Q: What does LDA give for RuScBa₂O₆ [Fm-3m] (remark: not the ground state)?
A: The net magnetization is 0.19 μB per atom.